Computed values

* Ba3ZrTi2O9 (Pmm2), at 10 GPa: SevenNet-l3i5 (machine-learned potential) mean atomic volume 13 Å3/atom
* monoclinic As$_3$Sb (No. 6), at 2 GPa: DFT-PBEsol mean atomic volume 22 Å3/atom
* rhombohedral Sc$_2$InGaO$_6$ (No. 146): PW91 mean atomic volume 12 Å3/atom
* monoclinic PtPdGeSi (No. 6), +2.4% uniaxial strain along [100]: SCAN mean atomic volume 15 Å3/atom
* CuPt-ordered Ga$_2$AsSb, +0.8% biaxial strain in the (11-20) plane: DFT-PBEsol mean atomic volume 26 Å3/atom
* VMo2TaC4 (R3m), -1.5% biaxial strain in the (10-10) plane: PET-OMAD-S (machine-learned potential) mean atomic volume 10 Å3/atom
* BaAuInAs2 (P3m1), -3% uniaxial strain along [0001]: DFT-PBEsol mean atomic volume 27 Å3/atom
* Al2GaInN4 (P-42m, No. 111): PW91 mean atomic volume 12 Å3/atom